Calculated properties

Crystal	Symmetry	Case	Functional	Semilocal ionisation energy [eV]	Semilocal electron affinity [eV]	lab value
rutile SnO2	P42/mnm	(110) surface	r2SCAN+rVV10	8.28	6.47	SnO2 (P42/mnm): ionisation energy = 7.9 eV (valence band maximum relative to vacuum), electron affinity = 4.8 eV
TaOF2	C2/m	(100) surface	r2SCAN+rVV10	5.83	5.28	-
GaBeAsI (0001)	#164	-	r2SCAN+rVV10	3.14	2.28	-
TlLiRb2Cl6 (111)	#225	-	r2SCAN+rVV10	7.05	4.94	-
AlIn2TeI3 (10-1)	#4	-	r2SCAN+rVV10	4.89	3.37	-
AlGe6VO16 (001)	#47	-	r2SCAN+rVV10	7.97	6.83	-
PbGeP2S6	P21	(10-1) surface	r2SCAN+rVV10	6.00	3.83	-
gallium(II) chloride (001)	#52	against: Si	r2SCAN+rVV10	7.29	3.42	-
2H-AuAlO2	P63/mmc	(10-10) surface, against: TiO2	r2SCAN+rVV10	5.17	4.18	-
Cu3Rb3As2 (0001)	#166	-	r2SCAN+rVV10	2.05	0.46	-
Zn2GeS4	I-42m	(101) surface	r²SCAN	6.70	3.75	-
Hf2Br6Cl (001)	#12	against: TiO2	r2SCAN+rVV10	4.75	4.26	-
ordered BSe0.5S0.5 (100)	#12	-	r2SCAN+rVV10	5.14	3.05	-
Al2CuTe3Cl (010)	#8	-	r2SCAN+rVV10	5.04	3.54	-
ThTe2I2 (001)	#12	-	r2SCAN+rVV10	5.58	4.59	-
chalcopyrite copper aluminum sulfide (101)	#122	against: water	r2SCAN+rVV10	5.61	3.38	-
GaInTe5 (100)	#82	against: TiO2	r2SCAN+rVV10	5.76	4.55	-
YSI (001)	#59	-	r2SCAN+rVV10	6.58	3.85	-
VHgO3 (01-1)	#2	atoms: as cut	r2SCAN+rVV10	8.28	6.22	-
AlInSiS4 (100)	#23	-	r²SCAN	6.04	2.96	-
HgBiO2Cl (010)	#15	-	r2SCAN+rVV10	6.86	4.63	-
anti-Ruddlesden-Popper Bi2Ba4O (001)	-	-	r2SCAN+rVV10	3.57	2.72	-
tungsten dibromide dioxide (100)	#26	-	r2SCAN+rVV10	7.11	5.67	-
AlBe2CuTe4 (110)	#121	-	r2SCAN+rVV10	5.08	3.31	-